DFT results

HSE predicts that the complex formed by a Zn substitutional on Sn and a Zn substitutional on Sn in cassiterite (tin dioxide) (charge -3, spin 1/2, about Cs symmetry, nucleus: Sn with 6 O at 2.00 to 2.10 Å, 2.1 Å from the atom with the most spin) has a local spin population from Voronoi analysis of -0.007 electrons, a PAW-sphere s spin population of the atom of -0.005 electrons, a PAW-sphere p spin population of the atom of -0.008 electrons, a d contribution to the site's PAW-sphere spin magnetisation of -0.001 electrons and a f-orbital spin population in the atom's PAW sphere of 0.002 electrons. HSE predicts that the complex formed by an O-site vacancy and an Al substitutional on La in hexagonal lanthana (P-3m1) (charge -2, spin 1, on the O site with 4 La at a mean 2.39 Å, about C1 symmetry, nucleus: La with 7 O at 2.32 to 2.73 Å, 6.76 Å from the atom with the most spin) (remark: the ground state is unsure; probably depends on the cell's size) has a local spin population from Voronoi analysis of 0.008 electrons, a PAW-sphere s spin population of the atom of 0.001 electrons, a d contribution to the site's PAW-sphere spin magnetisation of 0.004 electrons and a f-orbital spin population in the atom's PAW sphere of 0.003 electrons. r2SCAN on HSE06 geometries gives the complex formed by a Sc substitutional on Hf and an In substitutional on Hf in monoclinic hafnia (P21/c) (charge -1, spin 1/2, about C1 symmetry, nucleus: Hf with 7 O at 2.02 to 2.28 Å, 4.63 Å from the atom with the most spin) (remark: a lower, rearranged state exists) a local spin population from Voronoi analysis of 0.002 electrons. DD-PBE0 on HSE06 geometries predicts that the complex formed by a Si substitutional on Ga and a N substitutional on P in gallium phosphide (GaP) (charge 0, spin 1/2, about Cs symmetry, nucleus: Ga with 4 P at 2.35 to 2.41 Å, 4.07 Å from the atom with the most spin, mean of 2 alike) (remark: probably depends on the cell's size) has a local spin population from Voronoi analysis of 0.026 electrons. r2SCAN on HSE06 geometries gives the complex formed by H in an interstitial position and a monovacancy in germanium (Ge) (at the measured lattice, charge -2, spin 1/2, about Cs symmetry, nucleus: Ge with 4 Ge at 2.46 to 2.52 Å, 4.47 Å from the atom with the most spin, mean of 2 alike) (remark: probably depends on the cell's size; sensitive to the k-mesh) a local spin population from Voronoi analysis of 0.014 electrons. HSE gives the complex formed by an O substitutional on N and a Hf substitutional on Al in aluminum nitride (AlN) (charge -1, spin 1/2, about Cs symmetry, nucleus: Hf with 1 O at 2.08 Å and 4 N at 2.09 to 2.84 Å, part of the defect and with the most spin) a local spin population from Voronoi analysis of 0.409 electrons, a PAW-sphere s spin population of the atom of 0.002 electrons, a PAW-sphere p spin population of the atom of 0.007 electrons and a d contribution to the site's PAW-sphere spin magnetisation of 0.289 electrons. HSE predicts that a Mo substitutional on Zr in baddeleyite (zirconium dioxide) (charge -1, spin 3/2, about C1 symmetry, nucleus: Mo with 6 O at 2.03 to 2.25 Å, part of the defect and with the most spin) has a local spin population from Voronoi analysis of 2.439 electrons, a PAW-sphere s spin population of the atom of 0.009 electrons, a PAW-sphere p spin population of the atom of -0.003 electrons, a d contribution to the site's PAW-sphere spin magnetisation of 2.165 electrons and a f-orbital spin population in the atom's PAW sphere of 0.002 electrons. r2SCAN on HSE06 geometries predicts that vanadium in an interstitial position in zinc blende Si0.5Ge0.5 (F-43m) (an ordered alloy, charge +1, spin 2, about Td symmetry, nucleus: Si with 4 Ge at 2.40 Å, 4.62 Å from the atom with the most spin, mean of 12 alike) (remark: the ground state is unsure; a mean over unlike nuclei or directions) has a local spin population from Voronoi analysis of 0.004 electrons. PBEsol on HSE06 geometries predicts that the complex formed by an Y substitutional on Zr and an Al substitutional on Si in zircon-type ZrSiO4 (charge -1, spin 1/2, about Cs symmetry, nucleus: Al with 4 O at 1.70 to 1.80 Å, part of the defect, 1.8 Å from the atom with the most spin) has a local spin population from Voronoi analysis of -0.005 electrons. DD-PBE0 on HSE06 geometries predicts that the complex formed by a B substitutional on Si and a B substitutional on C in 3C-silicon carbide (3C polytype, charge +1, spin 1/2, about Cs symmetry, nucleus: Si with 3 C at 1.85 to 1.88 Å and 1 B at 1.99 Å, 1.99 Å from the atom with the most spin, mean of 2 alike) (remark: probably depends on the cell's size) has a local spin population from Voronoi analysis of 0.049 electrons. HSE gives Tc on Mg's site in MgO (Fm-3m) (charge +2, spin 3/2, about Oh symmetry, nucleus: Tc with 6 O at 2.02 Å, part of the defect and with the most spin) a local spin population from Voronoi analysis of 2.376 electrons, a PAW-sphere s spin population of the atom of 0.010 electrons, a PAW-sphere p spin population of the atom of 0.007 electrons, a d contribution to the site's PAW-sphere spin magnetisation of 2.265 electrons and a f-orbital spin population in the atom's PAW sphere of 0.002 electrons. r2SCAN on HSE06 geometries predicts that In on C's site in C (Fd-3m) (charge 0, spin 1/2, about C3v symmetry, nucleus: C with 3 C at 1.49 Å and 1 In at 1.95 Å, with the most spin) has a local spin population from Voronoi analysis of 0.406 electrons. HSE predicts that Hf on Si's site next to Hf on Si's site in β-Si3N4 (P63/m) (charge -1, spin 1/2, about C1 symmetry, nucleus: Si with 4 N at 1.64 to 1.74 Å, 3.1 Å from the atom with the most spin) has a local spin population from Voronoi analysis of 0.014 electrons, a PAW-sphere s spin population of the atom of 0.007 electrons, a PAW-sphere p spin population of the atom of 0.008 electrons and a d contribution to the site's PAW-sphere spin magnetisation of 0.001 electrons. PBEsol on HSE06 geometries predicts that an Au substitutional on Hf in ordered Hf0.5Zr0.5O2 (Pc) (polar orthorhombic phase, Hf and Zr in alternate (001) planes, charge 0, spin 1/2, about C1 symmetry, nucleus: Zr with 7 O at 2.02 to 2.26 Å, 2.13 Å from the atom with the most spin) has a local spin population from Voronoi analysis of -0.004 electrons. HSE gives a Te substitutional on O in alpha-quartz silica (charge +1, spin 1/2, about C1 symmetry, nucleus: Si with 3 O at 1.59 to 1.60 Å and 1 Te at 2.47 Å, 2.47 Å from the atom with the most spin, mean of 2 alike) a local spin population from Voronoi analysis of 0.002 electrons, a PAW-sphere s spin population of the atom of -0.003 electrons and a PAW-sphere p spin population of the atom of -0.006 electrons. DD-PBE0 on HSE06 geometries predicts that the complex formed by a Zn substitutional on Ga and a Cd substitutional on Ga in gallium nitride (GaN) (charge -1, spin 1/2, about C1 symmetry, nucleus: Cd with 4 N at 2.15 to 2.22 Å, part of the defect, 2.22 Å from the atom with the most spin) has a local spin population from Voronoi analysis of 0.041 electrons. r2SCAN on HSE06 geometries gives the complex formed by substitutional Sb and substitutional Au in silicon (Si) (charge 0, spin 1, about C3v symmetry, nucleus: Si with 3 Si at 2.31 to 2.35 Å and 1 Au at 2.39 Å, 2.39 Å from the atom with the most spin, mean of 3 alike) (remark: the ground state is unsure) a local spin population from Voronoi analysis of 0.247 electrons. PBEsol on HSE06 geometries predicts that the complex formed by H in an interstitial position and a F substitutional on O in cubic yttria (charge -1, spin 1/2, about C1 symmetry, nucleus: F with 4 Y at 2.35 to 2.46 Å and 1 H at 2.48 Å, part of the defect, 2.35 Å from the atom with the most spin) has a local spin population from Voronoi analysis of 0.006 electrons. HSE gives a Ca substitutional on Ga in β-gallium(III) oxide (C2/m) (charge +1, spin 1, on the Ga site with 6 O at a mean 2.00 Å, about C1 symmetry, nucleus: Ga with 4 O at 1.81 to 1.88 Å, 3.59 Å from the atom with the most spin) a local spin population from Voronoi analysis of -0.005 electrons, a PAW-sphere s spin population of the atom of -0.004 electrons, a PAW-sphere p spin population of the atom of -0.006 electrons and a d contribution to the site's PAW-sphere spin magnetisation of 0.003 electrons. PBEsol on HSE06 geometries gives the complex formed by an O-site vacancy and a F substitutional on O in hafnium silicate (HfSiO4) (I41/amd) (charge 0, spin 1/2, about Cs symmetry, nucleus: Hf with 7 O at 2.08 to 2.27 Å, 2.98 Å from the atom with the most spin) (remark: this charge is never the stable one) a local spin population from Voronoi analysis of 0.064 electrons. r2SCAN on HSE06 geometries predicts that Cd on Al's site in alpha-Al2O3 (R-3c) (charge +1, spin 1, about C3 symmetry, nucleus: Cd with 6 O at 2.04 to 2.15 Å, part of the defect, 2.15 Å from the atom with the most spin) has a local spin population from Voronoi analysis of 0.243 electrons.